Calculated properties

1. six-coordinated surface site of GaF3(01-12), reaction GaBr* + F* + SiBr4(g) → GaBr2* + SiFBr3(g) at a top Ga atom (originally bonded to 6 F), 2.01 nm^2 surface supercell: r²SCAN+rVV10 (remark: not checked against measurements; a state may be metastable) ΔE of ligand uptake -0.56 eV
2. F-terminated m-ZrO2(-111) (18.0 F nm⁻²), reaction Zr(NH2)* + F* + NH3(g) → Zr(NH2)2* + HF(g) at a top Zr atom (originally bonded to 6 F; already out on the surface, 6.4 Å from its lattice site), rebuilt surface, 1.33 nm² simulation cell: HSE06-D3(BJ)//r²SCAN+rVV10 (remark: not checked against measurements; a state may be metastable; includes a rearrangement of the surface; the surface has many rebuilt forms, and lower ones may exist; the surface is metastable, as it has a lower form) ΔE of ligand uptake 0.77 eV